Relaxed structures from a DFT study of a Ga vacancy near the interface of pseudomorphic Al0.5Ga0.5N on GaN(0001)

They can include metastable forms and reference structures, such as a clean host or a free molecule. Learned potentials proposed many of the starting structures, and made any amorphous part.

A periodic cell (Al40Ga119N160, charge -3), relaxed in r2SCAN:
319
Lattice="12.7344 0 0 0 11.0283 0 0 0 25.6158" pbc="T T T"
N 9.553 1.838 0.693
N 12.723 1.84 0.741
N 3.132 1.863 0.707
N 6.402 1.861 0.736
N 1.577 4.6 0.692
N 4.774 4.597 0.736
N 7.963 4.599 0.691
N 11.141 4.598 0.736
N 3.176 7.343 0.739
N 6.369 7.342 0.691
N 9.553 7.356 0.74
N 12.725 7.354 0.694
N 1.588 10.109 0.742
N 4.77 10.055 0.707
N 7.96 10.109 0.738
N 11.138 10.107 0.695
Ga 4.767 0.917 1.177
Ga 1.591 0.926 1.343
Ga 7.956 0.928 1.334
Ga 11.132 0.918 1.33
Ga 0.002 3.677 1.34
Ga 3.171 3.676 1.326
Ga 6.372 3.674 1.332
Ga 9.542 3.671 1.326
Ga 1.581 6.429 1.328
Ga 4.778 6.433 1.335
Ga 7.953 6.429 1.327
Ga 11.144 6.436 1.343
Ga 3.187 9.186 1.342
Ga 6.358 9.181 1.327
Ga 9.549 9.197 1.342
Ga 12.729 9.191 1.331
N 4.77 0.918 3.25
N 1.584 0.918 3.316
N 7.963 0.918 3.311
N 11.137 0.918 3.305
N 3.178 3.683 3.305
N 6.367 3.684 3.309
N 9.547 3.675 3.302
N 12.732 3.677 3.31
N 1.584 6.432 3.304
N 4.775 6.437 3.308
N 7.957 6.432 3.303
N 11.142 6.433 3.311
N 3.176 9.188 3.314
N 6.369 9.186 3.305
N 9.552 9.19 3.311
N 12.727 9.188 3.304
Ga 3.195 1.832 3.896
Ga 6.35 1.831 3.889
Ga 9.546 1.838 3.926
Ga 12.731 1.837 3.924
Ga 1.591 4.595 3.927
Ga 4.773 4.596 3.918
Ga 7.955 4.594 3.925
Ga 11.139 4.593 3.923
Ga 3.18 7.352 3.922
Ga 6.365 7.354 3.925
Ga 9.547 7.352 3.923
Ga 12.732 7.353 3.928
Ga 1.588 10.109 3.923
Ga 4.774 10.125 3.895
Ga 7.955 10.11 3.921
Ga 11.14 10.11 3.928
N 3.182 1.838 5.878
N 6.363 1.838 5.875
N 9.549 1.84 5.893
N 12.73 1.839 5.893
N 1.588 4.596 5.894
N 4.773 4.596 5.889
N 7.958 4.596 5.892
N 11.14 4.596 5.891
N 3.18 7.351 5.891
N 6.365 7.351 5.893
N 9.548 7.352 5.892
N 12.731 7.353 5.894
N 1.587 10.109 5.892
N 4.773 10.111 5.878
N 7.958 10.109 5.891
N 11.14 10.11 5.894
Ga 1.593 0.921 6.509
Ga 4.773 0.92 6.503
Ga 7.952 0.921 6.509
Ga 11.14 0.92 6.518
Ga 3.182 3.673 6.508
Ga 6.364 3.672 6.508
Ga 9.548 3.677 6.517
Ga 12.731 3.676 6.518
Ga 1.59 6.434 6.518
Ga 4.772 6.432 6.516
Ga 7.956 6.433 6.517
Ga 11.139 6.433 6.518
Ga 3.184 9.192 6.508
Ga 6.362 9.193 6.508
Ga 9.547 9.191 6.518
Ga 12.732 9.191 6.519
N 1.589 0.92 8.475
N 4.773 0.92 8.469
N 7.956 0.92 8.475
N 11.14 0.919 8.478
N 3.181 3.676 8.472
N 6.365 3.676 8.474
N 9.549 3.677 8.477
N 12.731 3.677 8.48
N 1.589 6.434 8.477
N 4.773 6.434 8.478
N 7.957 6.434 8.477
N 11.14 6.433 8.481
N 3.181 9.191 8.474
N 6.364 9.191 8.472
N 9.548 9.19 8.48
N 12.732 9.19 8.478
Ga 3.184 1.839 9.105
Ga 6.363 1.838 9.107
Ga 9.548 1.839 9.109
Ga 12.732 1.838 9.112
Ga 1.592 4.596 9.109
Ga 4.772 4.594 9.108
Ga 7.957 4.596 9.109
Ga 11.139 4.595 9.115
Ga -0.001 7.353 9.112
Ga 3.18 7.353 9.11
Ga 6.366 7.354 9.107
Ga 9.547 7.352 9.114
Ga 1.59 10.11 9.109
Ga 4.774 10.112 9.105
Ga 7.954 10.11 9.109
Ga 11.141 10.11 9.111
N 3.184 1.84 11.059
N 6.363 1.838 11.064
N 9.551 1.84 11.062
N 12.73 1.838 11.068
N 1.592 4.597 11.062
N 4.771 4.594 11.065
N 7.96 4.597 11.062
N 11.138 4.595 11.071
N 0 7.353 11.065
N 3.179 7.352 11.066
N 6.368 7.354 11.06
N 9.547 7.351 11.07
N 1.587 10.109 11.066
N 4.776 10.112 11.058
N 7.955 10.109 11.066
N 11.143 10.111 11.064
Ga 1.592 0.921 11.702
Ga 4.772 0.919 11.711
Ga 7.958 0.921 11.703
Ga 11.139 0.919 11.715
Ga 0 3.678 11.705
Ga 3.18 3.676 11.713
Ga 6.366 3.677 11.703
Ga 9.546 3.676 11.716
Ga 1.589 6.433 11.715
Ga 4.775 6.435 11.701
Ga 7.954 6.433 11.715
Ga 11.142 6.434 11.708
Ga 3.184 9.192 11.701
Ga 6.363 9.19 11.713
Ga 9.55 9.192 11.704
Ga 12.731 9.19 11.715
N 1.623 0.94 13.645
N 7.99 0.94 13.645
N 0.03 3.696 13.649
N 6.399 3.697 13.646
N 4.806 6.454 13.644
N 3.215 9.21 13.644
N 9.582 9.209 13.648
N 4.743 0.903 13.665
N 11.11 0.902 13.672
N 3.151 3.66 13.669
N 9.519 3.659 13.674
N 1.559 6.416 13.672
N 7.927 6.416 13.672
N 11.173 6.452 13.653
N 6.335 9.174 13.668
N 12.701 9.172 13.672
Ga 0.001 1.84 14.284
Al 3.185 1.839 14.269
Ga 6.366 1.84 14.286
Al 9.549 1.839 14.271
Al 1.591 4.596 14.271
Ga 4.777 4.599 14.283
Al 7.957 4.596 14.271
Ga 11.143 4.596 14.289
Al 0 7.353 14.272
Ga 3.185 7.354 14.283
Al 6.365 7.354 14.268
Ga 9.55 7.354 14.287
Ga 1.593 10.112 14.279
Al 4.775 10.113 14.268
Ga 7.959 10.113 14.282
Al 11.142 10.11 14.27
N 3.151 1.821 16.146
N 6.333 7.334 16.149
N 4.742 10.093 16.145
N 9.518 1.821 16.152
N 0.029 1.858 16.226
N 6.397 1.858 16.222
N 1.556 4.578 16.152
N 4.806 4.619 16.221
N 7.927 4.578 16.153
N 11.172 4.612 16.235
N 12.7 7.333 16.157
N 3.213 7.37 16.225
N 9.581 7.37 16.232
N 1.619 10.127 16.217
N 7.991 10.129 16.22
N 11.109 10.091 16.154
Al 1.601 0.923 16.811
Ga 4.767 0.917 16.845
Al 7.959 0.924 16.819
Ga 11.133 0.917 16.826
Al 0.009 3.678 16.82
Ga 3.179 3.671 16.824
Al 6.369 3.679 16.82
Ga 9.537 3.67 16.827
Ga 1.587 6.428 16.828
Al 4.78 6.44 16.82
Ga 7.944 6.429 16.826
Al 11.147 6.437 16.817
Al 3.189 9.198 16.811
Ga 6.356 9.191 16.822
Al 9.553 9.197 16.815
Ga 12.728 9.188 16.823
N 1.621 0.93 18.677
N 7.999 0.933 18.683
N 0.038 3.692 18.702
N 3.157 3.672 18.748
N 6.397 3.711 18.684
N 11.177 6.45 18.7
N 4.809 6.469 18.7
N 3.205 9.213 18.676
N 6.347 9.176 18.747
N 9.59 9.209 18.695
N 4.741 0.902 18.765
N 11.112 0.9 18.767
N 9.516 3.656 18.772
N 1.558 6.415 18.768
N 7.926 6.419 18.766
N 12.698 9.169 18.766
Al 11.137 10.107 19.35
Ga 0.027 1.832 19.371
Al 3.185 1.833 19.406
Ga 6.355 1.837 19.438
Al 9.533 1.826 19.36
Al 1.599 4.585 19.367
Ga 4.785 4.602 19.358
Al 7.94 4.588 19.361
Ga 11.152 4.592 19.358
Al 12.731 7.349 19.352
Ga 3.195 7.379 19.371
Al 6.357 7.367 19.366
Ga 9.555 7.359 19.353
Ga 1.611 10.121 19.356
Al 4.767 10.116 19.405
Ga 7.958 10.124 19.355
N 9.554 1.806 21.241
N 2.967 1.92 21.181
N 1.533 4.601 21.244
N 7.95 4.617 21.242
N 6.357 7.313 21.245
N 12.687 7.339 21.237
N 4.732 9.882 21.18
N 11.107 10.084 21.237
N -0.001 1.844 21.319
N 6.587 1.972 21.268
N 4.809 4.63 21.305
N 11.173 4.613 21.311
N 3.182 7.344 21.319
N 9.594 7.381 21.308
N 1.612 10.123 21.306
N 8.002 10.126 21.303
Al 1.63 0.941 21.869
Al 7.942 0.943 21.861
Ga 11.135 0.91 21.879
Ga 3.189 3.622 21.861
Al 0.014 3.667 21.869
Al 6.38 3.662 21.86
Ga 9.527 3.657 21.862
Ga 1.573 6.421 21.876
Al 4.78 6.445 21.868
Ga 7.955 6.439 21.876
Al 11.146 6.436 21.873
Al 3.216 9.208 21.869
Ga 6.316 9.225 21.862
Al 9.549 9.202 21.874
Ga 12.732 9.192 21.872
N 1.613 0.937 23.781
N 8.009 0.936 23.772
N 11.106 0.894 23.848
N 0.032 3.694 23.775
N 3.145 3.671 23.841
N 6.407 3.717 23.771
N 9.517 3.654 23.836
N 1.545 6.415 23.846
N 7.933 6.418 23.846
N 4.81 6.46 23.775
N 11.176 6.453 23.775
N 3.207 9.202 23.781
N 6.342 9.165 23.842
N 9.589 9.211 23.776
N 12.695 9.17 23.841
N 4.735 0.898 24.11
Ga 6.332 1.823 24.31
Ga 0.009 1.833 24.387
Al 3.206 1.826 24.368
Al 9.54 1.831 24.396
Al 1.593 4.591 24.393
Ga 4.779 4.592 24.375
Al 7.951 4.592 24.394
Ga 11.145 4.592 24.383
Ga 3.185 7.36 24.383
Al 6.364 7.359 24.392
Ga 9.553 7.359 24.39
Al 12.73 7.353 24.401
Ga 1.606 10.118 24.385
Al 4.772 10.138 24.368
Ga 7.949 10.121 24.379
Al 11.138 10.108 24.401

A periodic cell (Al40Ga119N160, charge -2, net moment 1 μB), relaxed in r2SCAN:
319
Lattice="12.7344 0 0 0 11.0283 0 0 0 25.6158" pbc="T T T"
N 9.551 1.839 0.69
N 12.725 1.84 0.744
N 3.141 1.859 0.715
N 6.387 1.854 0.728
N 1.58 4.599 0.696
N 4.774 4.598 0.739
N 7.961 4.599 0.69
N 11.142 4.598 0.736
N 3.178 7.346 0.739
N 6.366 7.347 0.689
N 9.553 7.356 0.739
N 12.727 7.353 0.694
N 1.588 10.11 0.746
N 4.768 10.076 0.698
N 7.96 10.111 0.735
N 11.138 10.108 0.694
Ga 4.767 0.918 1.241
Ga 7.953 0.928 1.335
Ga 11.13 0.917 1.337
Ga 3.172 3.678 1.34
Ga 6.372 3.672 1.336
Ga 9.541 3.672 1.332
Ga 1.583 6.431 1.337
Ga 4.779 6.436 1.344
Ga 7.951 6.431 1.331
Ga 11.144 6.437 1.349
Ga 3.19 9.19 1.347
Ga 6.356 9.187 1.328
Ga 9.548 9.198 1.346
Ga 12.726 9.189 1.339
Ga 1.589 0.925 1.356
Ga 0.001 3.679 1.35
N 1.585 0.918 3.32
N 4.769 0.919 3.268
N 7.961 0.92 3.308
N 11.136 0.918 3.306
N 3.178 3.683 3.31
N 6.367 3.682 3.308
N 9.547 3.676 3.302
N 12.732 3.678 3.314
N 1.585 6.433 3.306
N 4.775 6.437 3.31
N 7.956 6.433 3.302
N 11.142 6.434 3.312
N 3.178 9.189 3.314
N 6.366 9.188 3.303
N 9.551 9.192 3.311
N 12.727 9.189 3.306
Ga 3.19 1.835 3.913
Ga 6.355 1.834 3.905
Ga 9.545 1.838 3.93
Ga 12.73 1.838 3.932
Ga 1.59 4.597 3.936
Ga 4.774 4.597 3.926
Ga 7.955 4.596 3.929
Ga 11.138 4.594 3.93
Ga 3.181 7.353 3.928
Ga 6.366 7.356 3.93
Ga 9.546 7.353 3.928
Ga 12.732 7.353 3.935
Ga 1.588 10.108 3.93
Ga 4.774 10.12 3.911
Ga 7.954 10.111 3.924
Ga 11.139 10.111 3.934
N 3.182 1.839 5.886
N 6.364 1.838 5.881
N 9.549 1.84 5.895
N 12.73 1.839 5.896
N 1.588 4.596 5.898
N 4.774 4.596 5.893
N 7.958 4.596 5.894
N 11.14 4.596 5.894
N 3.181 7.352 5.894
N 6.366 7.353 5.894
N 9.549 7.353 5.893
N 12.732 7.353 5.897
N 1.588 10.109 5.895
N 4.774 10.111 5.885
N 7.957 10.11 5.891
N 11.14 10.11 5.897
Ga 1.591 0.921 6.517
Ga 4.774 0.92 6.513
Ga 7.953 0.921 6.515
Ga 11.139 0.92 6.523
Ga 3.183 3.675 6.517
Ga 6.364 3.674 6.515
Ga 9.548 3.677 6.521
Ga 12.731 3.677 6.524
Ga 1.59 6.434 6.523
Ga 4.773 6.433 6.521
Ga 7.957 6.434 6.521
Ga 11.139 6.434 6.523
Ga 3.184 9.192 6.517
Ga 6.363 9.193 6.515
Ga 9.547 9.191 6.521
Ga 12.732 9.191 6.524
N 1.59 0.92 8.481
N 4.774 0.92 8.475
N 7.957 0.92 8.479
N 11.141 0.919 8.481
N 3.182 3.676 8.478
N 6.366 3.676 8.479
N 9.55 3.677 8.48
N 12.732 3.677 8.485
N 1.59 6.434 8.482
N 4.774 6.434 8.482
N 7.958 6.434 8.48
N 11.14 6.433 8.484
N 3.182 9.191 8.48
N 6.365 9.191 8.476
N 9.549 9.19 8.483
N 12.733 9.191 8.482
Ga 3.184 1.839 9.11
Ga 6.364 1.838 9.112
Ga 9.549 1.839 9.112
Ga 12.732 1.838 9.116
Ga 1.592 4.596 9.113
Ga 4.773 4.594 9.113
Ga 7.958 4.596 9.112
Ga 11.14 4.595 9.117
Ga -0.001 7.353 9.115
Ga 3.181 7.353 9.114
Ga 6.367 7.354 9.111
Ga 9.548 7.352 9.116
Ga 1.59 10.11 9.114
Ga 4.775 10.111 9.109
Ga 7.955 10.11 9.113
Ga 11.142 10.11 9.114
N 3.185 1.84 11.065
N 6.364 1.837 11.069
N 9.553 1.84 11.066
N 12.731 1.837 11.073
N 1.593 4.596 11.068
N 4.772 4.594 11.07
N 7.961 4.597 11.066
N 11.14 4.594 11.074
N 0.001 7.353 11.069
N 3.18 7.351 11.071
N 6.369 7.354 11.065
N 9.548 7.351 11.073
N 1.589 10.108 11.072
N 4.777 10.111 11.064
N 7.956 10.108 11.07
N 11.144 10.111 11.067
Ga 1.593 0.921 11.704
Ga 4.773 0.919 11.713
Ga 7.959 0.921 11.703
Ga 11.14 0.918 11.716
Ga 0.001 3.677 11.706
Ga 3.182 3.675 11.715
Ga 6.368 3.677 11.704
Ga 9.548 3.675 11.716
Ga 1.59 6.432 11.716
Ga 4.777 6.435 11.702
Ga 7.956 6.432 11.715
Ga 11.143 6.434 11.708
Ga 3.185 9.192 11.703
Ga 6.364 9.19 11.713
Ga 9.551 9.191 11.705
Ga 12.732 9.189 11.716
N 7.992 0.939 13.649
N 6.4 3.696 13.65
N 4.808 6.453 13.648
N 3.216 9.209 13.65
N 1.625 0.939 13.652
N 4.745 0.902 13.672
N 11.112 0.901 13.677
N 0.032 3.695 13.654
N 3.153 3.659 13.676
N 9.521 3.659 13.676
N 1.561 6.415 13.677
N 7.929 6.416 13.675
N 11.175 6.451 13.656
N 6.337 9.173 13.672
N 9.584 9.208 13.651
N 12.703 9.171 13.676
Ga 0.002 1.839 14.282
Al 3.187 1.838 14.268
Ga 6.369 1.84 14.281
Al 9.551 1.839 14.268
Al 1.593 4.596 14.269
Ga 4.779 4.599 14.28
Al 7.96 4.596 14.268
Ga 11.144 4.596 14.285
Al 0.001 7.352 14.27
Ga 3.187 7.353 14.28
Al 6.367 7.353 14.267
Ga 9.552 7.354 14.284
Ga 1.594 10.11 14.277
Al 4.777 10.111 14.266
Ga 7.961 10.111 14.279
Al 11.143 10.109 14.268
N 4.744 10.091 16.148
N 3.154 1.819 16.154
N 9.521 1.821 16.154
N 0.031 1.856 16.231
N 6.4 1.857 16.224
N 1.559 4.577 16.156
N 4.807 4.617 16.226
N 7.929 4.577 16.154
N 11.174 4.611 16.236
N 6.335 7.333 16.151
N 12.703 7.332 16.159
N 3.215 7.369 16.227
N 9.582 7.37 16.233
N 1.62 10.127 16.223
N 7.993 10.127 16.221
N 11.111 10.09 16.156
Al 1.6 0.92 16.803
Ga 4.777 0.913 16.829
Al 7.964 0.922 16.812
Ga 11.134 0.915 16.818
Al 0.008 3.678 16.813
Ga 3.181 3.673 16.811
Al 6.373 3.679 16.814
Ga 9.54 3.67 16.821
Ga 1.588 6.429 16.82
Al 4.783 6.44 16.814
Ga 7.948 6.429 16.82
Al 11.148 6.436 16.812
Al 3.191 9.196 16.805
Ga 6.361 9.188 16.816
Al 9.555 9.195 16.811
Ga 12.728 9.186 16.817
N 1.629 0.934 18.684
N 8.004 0.933 18.681
N 0.04 3.691 18.701
N 6.402 3.711 18.683
N 11.179 6.449 18.699
N 4.811 6.465 18.699
N 3.206 9.211 18.675
N 6.347 9.175 18.747
N 9.591 9.209 18.695
N 4.752 0.899 18.764
N 11.116 0.898 18.766
N 3.159 3.661 18.755
N 9.519 3.656 18.77
N 1.561 6.411 18.768
N 7.929 6.42 18.765
N 12.702 9.168 18.767
Al 3.202 1.825 19.323
Al 1.598 4.586 19.349
Ga 4.795 4.603 19.349
Al 12.732 7.345 19.345
Ga 9.557 7.359 19.349
Ga 1.61 10.111 19.349
Al 11.138 10.104 19.346
Ga 0.018 1.833 19.351
Ga 6.376 1.842 19.423
Al 9.538 1.828 19.354
Al 7.947 4.592 19.356
Ga 11.151 4.594 19.352
Ga 3.197 7.373 19.363
Al 6.362 7.367 19.36
Al 4.77 10.106 19.391
Ga 7.961 10.123 19.35
N 9.56 1.809 21.238
N 2.949 1.931 21.172
N 1.555 4.568 21.237
N 7.954 4.62 21.239
N 6.354 7.324 21.242
N 12.695 7.324 21.234
N 4.717 9.902 21.177
N 11.113 10.083 21.235
N 0.033 1.844 21.309
N 6.577 1.971 21.261
N 4.817 4.628 21.302
N 11.183 4.609 21.308
N 3.187 7.337 21.314
N 9.597 7.382 21.305
N 1.613 10.112 21.305
N 8 10.13 21.3
Al 1.586 0.886 21.905
Al 7.941 0.943 21.861
Ga 11.138 0.907 21.878
Al 0.012 3.667 21.876
Ga 3.21 3.686 21.896
Al 6.395 3.666 21.863
Ga 9.532 3.661 21.864
Ga 1.579 6.416 21.878
Ga 7.957 6.445 21.876
Al 11.146 6.432 21.874
Al 4.788 6.451 21.87
Al 3.213 9.193 21.872
Ga 6.314 9.236 21.862
Al 9.548 9.202 21.873
Ga 12.726 9.176 21.875
N 1.615 0.934 23.788
N 8.003 0.94 23.769
N 11.109 0.896 23.842
N 0.035 3.692 23.774
N 3.146 3.669 23.845
N 6.408 3.717 23.77
N 9.518 3.656 23.833
N 1.548 6.409 23.842
N 7.931 6.421 23.843
N 4.81 6.459 23.773
N 11.177 6.452 23.773
N 3.205 9.2 23.778
N 6.335 9.172 23.837
N 9.588 9.213 23.773
N 12.695 9.167 23.839
N 4.716 0.908 24.034
Ga 6.324 1.822 24.314
Ga 0.003 1.836 24.402
Al 3.201 1.827 24.4
Al 9.537 1.833 24.398
Al 1.589 4.592 24.407
Ga 4.789 4.597 24.39
Al 7.952 4.595 24.397
Ga 11.144 4.594 24.39
Al 12.729 7.349 24.405
Ga 3.188 7.358 24.39
Al 6.364 7.364 24.394
Ga 9.553 7.361 24.393
Ga 1.604 10.107 24.4
Al 4.767 10.145 24.366
Ga 7.949 10.122 24.381
Al 11.137 10.107 24.404

A periodic cell (Al40Ga119N160, charge -2, net moment 1 μB), relaxed in r2SCAN:
319
Lattice="12.7344 0 0 0 11.0283 0 0 0 25.6158" pbc="T T T"
N 3.168 1.844 0.669
N 6.374 1.845 0.706
N 9.55 1.84 0.686
N 12.73 1.841 0.733
N 1.583 4.597 0.684
N 4.775 4.599 0.727
N 7.96 4.598 0.684
N 11.142 4.599 0.729
N 6.365 7.349 0.683
N 3.181 7.35 0.73
N 9.553 7.356 0.733
N 12.728 7.354 0.688
N 1.588 10.11 0.732
N 4.771 10.098 0.669
N 7.961 10.111 0.729
N 11.138 10.109 0.689
Ga 1.595 0.924 1.332
Ga 4.769 0.919 1.285
Ga 7.957 0.926 1.327
Ga 11.134 0.918 1.328
Ga 0.002 3.68 1.339
Ga 3.176 3.675 1.315
Ga 6.37 3.677 1.325
Ga 9.544 3.675 1.326
Ga 1.583 6.431 1.327
Ga 4.778 6.436 1.335
Ga 7.952 6.431 1.326
Ga 11.145 6.437 1.342
Ga 3.187 9.194 1.33
Ga 6.359 9.188 1.316
Ga 9.552 9.196 1.341
Ga 12.727 9.189 1.33
N 1.591 0.922 3.299
N 4.771 0.92 3.273
N 7.958 0.922 3.296
N 11.138 0.919 3.297
N 3.179 3.677 3.289
N 6.367 3.679 3.295
N 9.547 3.677 3.296
N 12.733 3.679 3.304
N 1.587 6.434 3.296
N 4.775 6.436 3.301
N 7.955 6.434 3.295
N 11.142 6.435 3.305
N 3.183 9.193 3.298
N 6.363 9.191 3.29
N 9.55 9.193 3.305
N 12.729 9.19 3.298
Ga 3.186 1.839 3.914
Ga 6.361 1.838 3.91
Ga 9.547 1.839 3.924
Ga 12.732 1.839 3.921
Ga 1.591 4.596 3.924
Ga 4.773 4.595 3.915
Ga 7.956 4.596 3.923
Ga 11.139 4.595 3.924
Ga -0.001 7.354 3.928
Ga 3.181 7.354 3.919
Ga 6.365 7.355 3.923
Ga 9.547 7.353 3.923
Ga 1.59 10.111 3.919
Ga 4.774 10.115 3.914
Ga 7.954 10.112 3.917
Ga 11.141 10.111 3.928
N 3.182 1.839 5.881
N 6.364 1.839 5.878
N 9.548 1.84 5.886
N 12.732 1.839 5.885
N 1.59 4.597 5.887
N 4.773 4.596 5.881
N 7.957 4.597 5.886
N 11.14 4.596 5.887
N 3.181 7.354 5.884
N 6.365 7.354 5.886
N 9.548 7.353 5.887
N 12.732 7.354 5.889
N 1.589 10.111 5.884
N 4.774 10.112 5.88
N 7.956 10.111 5.883
N 11.141 10.111 5.889
Ga 1.591 0.921 6.514
Ga 4.774 0.921 6.512
Ga 7.954 0.921 6.514
Ga 11.14 0.921 6.517
Ga 3.183 3.677 6.514
Ga 6.364 3.676 6.513
Ga 9.548 3.678 6.517
Ga 12.732 3.677 6.517
Ga 1.591 6.435 6.517
Ga 4.773 6.434 6.514
Ga 7.956 6.435 6.516
Ga 11.14 6.434 6.519
Ga -0.001 9.192 6.518
Ga 3.182 9.192 6.514
Ga 6.364 9.193 6.514
Ga 9.547 9.192 6.517
N 1.589 0.921 8.475
N 4.773 0.921 8.471
N 7.956 0.921 8.474
N 11.14 0.921 8.475
N 3.182 3.678 8.472
N 6.364 3.677 8.474
N 9.548 3.678 8.475
N 12.732 3.678 8.477
N 1.59 6.435 8.474
N 4.773 6.434 8.475
N 7.957 6.435 8.474
N 11.14 6.435 8.478
N 3.181 9.192 8.474
N 6.365 9.192 8.472
N 9.548 9.192 8.477
N 12.732 9.192 8.475
Ga 3.183 1.84 9.109
Ga 6.363 1.839 9.111
Ga 9.549 1.84 9.111
Ga 12.731 1.839 9.113
Ga 1.591 4.597 9.111
Ga 4.772 4.596 9.112
Ga 7.957 4.597 9.11
Ga 11.139 4.596 9.114
Ga -0.001 7.354 9.111
Ga 3.181 7.353 9.112
Ga 6.366 7.355 9.109
Ga 9.547 7.353 9.114
Ga 1.589 10.111 9.112
Ga 4.774 10.112 9.109
Ga 7.955 10.111 9.112
Ga 11.141 10.112 9.111
N 3.184 1.841 11.061
N 6.363 1.839 11.066
N 9.551 1.841 11.063
N 12.73 1.838 11.069
N 1.592 4.598 11.063
N 4.771 4.595 11.067
N 7.959 4.598 11.063
N 11.138 4.595 11.07
N 0 7.355 11.064
N 3.179 7.353 11.067
N 6.367 7.355 11.062
N 9.546 7.352 11.07
N 1.587 10.11 11.068
N 4.776 10.112 11.06
N 7.954 10.11 11.068
N 11.143 10.112 11.063
Ga 1.592 0.922 11.704
Ga 4.772 0.92 11.714
Ga 7.957 0.922 11.705
Ga 11.139 0.92 11.716
Ga 0 3.679 11.705
Ga 3.18 3.676 11.716
Ga 6.366 3.678 11.705
Ga 9.546 3.676 11.716
Ga 1.589 6.434 11.716
Ga 4.775 6.436 11.704
Ga 7.954 6.434 11.716
Ga 11.142 6.435 11.706
Ga 3.184 9.193 11.704
Ga 6.363 9.191 11.715
Ga 9.55 9.193 11.705
Ga 12.731 9.191 11.715
N 1.623 0.94 13.649
N 7.989 0.94 13.649
N 6.397 3.697 13.649
N 4.806 6.454 13.648
N 3.215 9.211 13.649
N 4.743 0.903 13.67
N 11.11 0.903 13.675
N 0.03 3.697 13.651
N 3.151 3.66 13.673
N 9.518 3.66 13.675
N 1.559 6.417 13.675
N 7.926 6.417 13.675
N 11.173 6.453 13.653
N 6.334 9.175 13.672
N 9.581 9.21 13.65
N 12.701 9.173 13.674
Ga 0.002 1.841 14.284
Al 3.185 1.84 14.271
Ga 6.365 1.841 14.287
Al 9.548 1.839 14.27
Al 1.592 4.596 14.271
Ga 4.776 4.599 14.285
Al 7.956 4.596 14.271
Ga 11.143 4.596 14.286
Al -0.001 7.354 14.27
Ga 3.185 7.356 14.284
Al 6.365 7.355 14.27
Ga 9.55 7.355 14.284
Ga 1.593 10.113 14.281
Al 4.774 10.114 14.271
Ga 7.958 10.113 14.283
Al 11.141 10.111 14.269
N 3.152 1.821 16.153
N 9.516 1.821 16.155
N 0.029 1.857 16.23
N 6.394 1.858 16.228
N 1.557 4.577 16.155
N 4.805 4.618 16.228
N 7.925 4.577 16.156
N 11.172 4.612 16.235
N 6.332 7.336 16.154
N 12.7 7.334 16.156
N 3.213 7.372 16.229
N 9.58 7.371 16.231
N 1.62 10.128 16.224
N 4.741 10.095 16.152
N 7.989 10.13 16.226
N 11.109 10.092 16.155
Al 1.602 0.924 16.814
Ga 4.767 0.917 16.848
Al 7.957 0.925 16.82
Ga 11.133 0.917 16.82
Al 0.007 3.679 16.815
Ga 3.178 3.669 16.826
Al 6.368 3.677 16.821
Ga 9.537 3.671 16.821
Ga 1.586 6.429 16.821
Al 4.78 6.44 16.817
Ga 7.945 6.43 16.819
Al 11.146 6.437 16.811
Al 3.191 9.2 16.814
Ga 6.354 9.193 16.824
Al 9.552 9.197 16.81
Ga 12.728 9.189 16.817
N 1.625 0.935 18.687
N 7.994 0.937 18.691
N 0.036 3.694 18.7
N 6.397 3.706 18.692
N 4.808 6.467 18.7
N 11.176 6.451 18.697
N 3.21 9.216 18.687
N 9.588 9.21 18.694
N 4.741 0.903 18.778
N 11.111 0.9 18.765
N 3.155 3.667 18.759
N 9.516 3.657 18.77
N 1.557 6.416 18.766
N 7.926 6.419 18.765
N 6.341 9.178 18.757
N 12.699 9.171 18.765
Ga 11.15 4.594 19.349
Al 12.73 7.35 19.343
Ga 9.555 7.359 19.345
Ga 7.96 10.123 19.349
Al 11.136 10.108 19.342
Ga 0.022 1.835 19.36
Al 3.188 1.832 19.415
Ga 6.353 1.836 19.441
Al 9.535 1.828 19.352
Al 1.595 4.588 19.357
Ga 4.785 4.602 19.352
Al 7.942 4.59 19.353
Ga 3.192 7.375 19.36
Al 6.359 7.364 19.357
Ga 1.607 10.12 19.35
Al 4.767 10.121 19.414
N 9.55 1.808 21.236
N 2.987 1.91 21.212
N 1.533 4.6 21.238
N 7.947 4.613 21.238
N 6.355 7.314 21.24
N 12.686 7.338 21.232
N 4.733 9.905 21.21
N 11.107 10.085 21.232
N 0 1.847 21.312
N 6.572 1.963 21.29
N 4.808 4.631 21.305
N 11.172 4.614 21.306
N 3.183 7.346 21.313
N 9.593 7.38 21.303
N 1.61 10.123 21.305
N 8.003 10.126 21.303
Ga 3.182 3.64 21.849
Al 1.615 0.937 21.86
Al 7.95 0.939 21.855
Ga 11.135 0.91 21.868
Al 0.01 3.67 21.862
Al 6.38 3.671 21.853
Ga 9.53 3.66 21.855
Ga 1.57 6.424 21.866
Al 4.779 6.447 21.86
Ga 7.957 6.439 21.866
Al 11.145 6.436 21.866
Al 3.206 9.201 21.86
Ga 6.329 9.214 21.85
Al 9.552 9.199 21.866
Ga 12.727 9.19 21.863
N 1.606 0.934 23.774
N 8.012 0.934 23.769
N 11.106 0.894 23.84
N 0.031 3.695 23.768
N 3.142 3.68 23.833
N 6.407 3.723 23.768
N 9.516 3.655 23.83
N 1.544 6.417 23.838
N 7.933 6.418 23.838
N 4.809 6.462 23.768
N 11.176 6.454 23.768
N 3.2 9.199 23.773
N 6.347 9.161 23.834
N 9.589 9.211 23.769
N 12.693 9.169 23.834
N 4.74 0.903 24.029
Al 3.152 1.858 24.348
Ga 6.387 1.855 24.312
Al 4.772 10.078 24.348
Al 9.549 1.835 24.392
Ga 12.732 1.838 24.383
Al 1.585 4.599 24.388
Ga 4.777 4.602 24.372
Al 7.959 4.599 24.39
Ga 11.144 4.596 24.379
Ga 3.181 7.352 24.378
Al 6.368 7.352 24.387
Ga 9.555 7.359 24.386
Al 12.727 7.354 24.396
Ga 1.594 10.113 24.38
Ga 7.959 10.114 24.376
Al 11.138 10.108 24.397
